Computed values

r2SCAN shifted to the HSE06 gap predicts that monoclinic Ba<sub>4</sub>PtRe<sub>2</sub>O<sub>12</sub> (C2/m, #12) has a computed excess of the optical onset over the energy gap of 0.35 eV, an absorption threshold for vertical transitions at α = 10 μm⁻¹ of 2.44 eV, an α<sub>dir</sub>(589 nm) of 0.00 per μm and a limiting efficiency of a 0.5-micrometre-thick solar cell based on the direct absorption spectrum of 15.7 %. r2SCAN+rVV10 shifted to the HSE06 gap predicts that monoclinic C<sub>40</sub>H<sub>26</sub>K<sub>2</sub>O<sub>8</sub> (C2/c, #15) has a computed excess of the optical onset over the energy gap of 0.01 eV, an absorption threshold for vertical transitions at α = 10 μm⁻¹ of 3.36 eV, an α<sub>dir</sub>(589 nm) of 0.00 per μm and a limiting efficiency of a 0.5-micrometre-thick solar cell based on the direct absorption spectrum of 1.8 %. r2SCAN shifted to the HSE06 gap gives Ba3La2UN6 (C2/m) a computed excess of the optical onset over the energy gap of 0.45 eV, an absorption threshold for vertical transitions at α = 10 μm⁻¹ of 2.04 eV, an α<sub>dir</sub>(589 nm) of 11 per μm and a limiting efficiency of a 0.5-micrometre-thick solar cell based on the direct absorption spectrum of 22.7 %. r2SCAN+rVV10 shifted to the HSE06 gap gives Rb2KAgO (P4/mmm) a computed excess of the optical onset over the energy gap of 0.10 eV, an absorption threshold for vertical transitions at α = 10 μm⁻¹ of 2.62 eV, an α<sub>dir</sub>(589 nm) of 8.8 per μm and a limiting efficiency of a 0.5-micrometre-thick solar cell based on the direct absorption spectrum of 29.6 %.